DFT results

Q: What does GGA-PBEsol give for tetragonal CaPdAuAg(100) (space group I-4m2, #119) (film 4.2 angstroms in thickness)?
A: The electronic DOS in a window of about ±0.2 eV centered on the Fermi energy is 0.327 states/eV per atom.

Task: estimate the GGA-PBEsol result for tetragonal SrIr2SnSb (space group P4/nmm, #129).
Answer: electronic DOS in a window of about ±0.2 eV centered on the Fermi energy 0.568 states/eV per atom

Q: What does r²SCAN+SOC give for tetragonal Mg2LaPd2 (space group I4/mmm, #139)?
A: The electronic DOS in a window of about ±0.2 eV centered on the Fermi energy is 0.449 states/eV per atom.

Task: estimate the AM05 result for the (010) surface of Ni3Si4 (space group C2/m) (5.4 Å film).
Answer: electronic DOS in a window of about ±0.2 eV centered on the Fermi energy 0.397 states/eV per atom

Task: estimate the r²SCAN+D3(BJ) result for tetragonal ordered Ta0.1Nb0.9(101) (space group P4/mmm, #123) (film 6.4 angstroms in thickness).
Answer: electronic DOS in a window of about ±0.2 eV centered on the Fermi energy 1.155 states/eV per atom

Task: estimate the HSE result for cubic NbNiCuAl(110) (space group F-43m, #216) (film 10.6 angstroms in thickness).
Answer: electronic DOS in a window of about ±0.2 eV centered on the Fermi energy 0.264 states/eV per atom

Task: estimate the GGA-PBEsol result for a (010) film of CaNiAl (about 8 Å thick (on the ordered crystal's own axes), with Co for the outermost Ni).
Answer: electronic DOS in a window of about ±0.2 eV centered on the Fermi energy 0.764 states/eV per atom, spin polarization around the Fermi energy -45.76 % and maximum local spin moment 0.809 μB

Q: What does r²SCAN+rVV10 give for cubic NiBiSe(001) (space group P2_13, #198) (film 9.2 angstroms in thickness)?
A: The electronic DOS in a window of about ±0.2 eV centered on the Fermi energy is 0.503 states/eV per atom.

Task: estimate the HSE result for tetragonal Ta5Mo3(110) (space group P4/mmm, #123) (film 4.5 angstroms in thickness).
Answer: electronic DOS in a window of about ±0.2 eV centered on the Fermi energy 0.759 states/eV per atom

Q: What does AM05 give for orthorhombic MgMnZn6(010) (space group Amm2, #38) (film 8.3 angstroms in thickness)?
A: The electronic DOS in a window of about ±0.2 eV centered on the Fermi energy is 0.525 states/eV per atom, the spin polarization around the Fermi energy is -14.39 % and the maximum local spin moment is 2.661 μB.

Task: estimate the GGA-PBEsol result for tetragonal VTaNbC3(110) (space group I4mm, #107) (film 6.5 angstroms in thickness).
Answer: electronic DOS in a window of about ±0.2 eV centered on the Fermi energy 0.523 states/eV per atom

Q: What does HISS give for hexagonal Ba2Pt3Zn6(10-10) (space group P-62m, #189) (film 20.3 angstroms in thickness)?
A: The electronic DOS in a window of about ±0.2 eV centered on the Fermi energy is 0.355 states/eV per atom.